First-principles data

r2SCAN+D3(BJ) gives ZrTiSnS6 (space group P3m1) a lattice constant a of 3.589 Å and a lattice constant c of 17.46 Å.
WC gives a sheet of TaW2SnS8 a density of states within about 0.4 eV of the Fermi level of 0.314 states/eV per atom.
r2SCAN+rVV10 gives Ti3Cr3CN5 (space group P3m1) (remark: not the ground state) a density of states within about 0.4 eV of the Fermi level of 0.369 states/eV per atom, a spin polarisation near the Fermi level of 37.61 % and a largest spin moment on one atom of 2.585 μB.
DFT-LDA predicts that the (110) CrIrAl2 surface (space group Fm-3m) (8.5 Å slab) has a density of states within about 0.2 eV of the Fermi level of 0.445 states/eV per atom, a spin polarisation near the Fermi level of 10.65 % and a largest spin moment on one atom of 3.105 μB.
PET-OMAD-S+D3(BJ) (machine-learned potential) gives a neutral Te vacancy (site 2 of 4) in Sb6S2Te7 (space group P-1) (30-atom cell, from the pure elements) a formation energy of 1.54 eV.
HSE06 hybrid DFT predicts that Cs2MgCrH6 (space group P-3m1) has an elastic constant C44 of 5.95 GPa, a largest spin moment on one atom of 1.604 μB, a Poisson's ratio (Hill average) of 0.254, a longitudinal speed of sound in a polycrystal of 3.262 km/s, a transverse speed of sound in a polycrystal of 1.873 km/s and an elastic Debye temperature of 237.7 K.
HSE06 hybrid DFT predicts that the (11-20) AlGeP surface (space group P3m1) (7.8 Å slab) has a calculated smallest direct gap of 1.154 eV.
HSE06 hybrid DFT gives a neutral As interstitial in half-Heusler LiZnAs (space group F-43m) (48-atom cell) (remark: doubtful) a calculated widest gap near the Fermi level of 0.397 eV. As measured, undoped LiZnAs (F-43m) has a band gap of 1.5 eV (direct).
r2SCAN meta-GGA gives P_Rh⁰ (4-fold site) in LaRh2P2 (space group I4/mmm) (supercell of 30 atoms) a density of states within about 0.4 eV of the Fermi level of 0.367 states/eV per atom.
PET-OMat-S (machine-learned potential) gives Hf2Zr2TaNb3Sn4 (space group C2) (remark: doubtful: the cell and its end members may not have kept one structure) an energy of mixing from HfZrNb2Sn2 and HfZrTa2Sn2 in the I4mm structure of -0.319 meV/atom.
r2SCAN meta-GGA predicts that Sn substituting for V in Ti3VC2N2 (space group P4/mmm) (1 in 4) has a density of states within about 0.4 eV of the Fermi level of 0.398 states/eV per atom.
DFT (PBEsol) gives RhPt2Zn (space group I4/mmm) an elastic constant C12 of 219.7 GPa, an elastic constant C13 of 197.8 GPa, an elastic constant C33 of 322.0 GPa, an elastic constant C44 of 99.59 GPa, a largest spin moment on one atom of 0.138 μB and a Poisson's ratio (Hill average) of 0.355.